Simulation summary

Te-doped polar orthorhombic HfO2 (Pca2₁) with Te on 6.25% of cation sites, fully relaxed, single Hf30Te2O64 SQS by r2SCAN+rVV10 => effective coordination number around Te 4.6, d_mean(Te), bond length 2.066 Å, effective coordination number around Hf 6.8, d_mean(Hf), bond length 2.134 Å, effective coordination number around O 3.4, d_mean(O), bond length 2.130 Å